With HSE06 on r2SCAN+rVV10 geometries, we obtain for an unsupported (100) nanosheet comprising 6 cationic layers of antipolar Pbca-ZrO2 (indexed on a 10.1 × 5.3 × 5.1 Å cell, with 1 × (O replaced by 2 Cl) on each face per 27 Å² cell) (remark: not checked against measurements) a γ_surf (mean of both faces, relative to the crystal and free HCl and H2O at 0 K) of 0.94 J m⁻², an energy with respect to the bulk monoclinic (P21/c) phase and isolated HCl and H2O molecules at 0 K of 317.6 meV per cation, an energy of the parent bulk crystal relative to the bulk monoclinic (P21/c) phase of 55.1 meV per cation, a reaction energy relative to the bare film per O replaced by 2 Cl, consuming HCl and releasing H2O (negative if favorable) of -1.351 eV, a vacuum-level difference ΔE_vac between the two sides (absolute value) of 0.00 eV and a change in ionization potential relative to the bare film (from the bulk VBM, averaged over both surfaces) of 1.27 eV.
Calculations on an isolated slab with 6 metal-atom layers built from bulk non-polar Pbcn Hf0.5Zr0.5O2 in the (100) orientation (indexed on a 4.9 × 5.7 × 5.2 Å cell, Hf and Zr in alternate planes, with 1 H2O taken up on each face per 30 Å² cell) with HSE06 on r2SCAN+rVV10 geometries (remark: the same calculation in r2SCAN+rVV10 missed its lab check) yield a γ_surf (mean of both faces, relative to the crystal and free H2O at 0 K) of 0.91 J m⁻² and a reaction energy per H2O taken up by the bare film (negative if exothermic) of -1.790 eV.
Calculations on an unsupported (100) nanosheet comprising 6 cationic layers of antipolar Pbca-HfO2 (indexed on a 10.0 × 5.2 × 5.0 Å cell, at +3% biaxial strain, bare) with PBEsol on r2SCAN+rVV10 geometries (remark: not checked against measurements; it may have no barrier to the lower form; only metastable) yield a γ_surf (mean of both faces, relative to the equally strained crystal) of 1.75 J m⁻², an energy difference ΔE relative to the undeformed monoclinic (P21/c) bulk crystal of 625.6 meV per cation and a vacuum-level difference ΔE_vac between the two sides (absolute value) of 0.00 eV.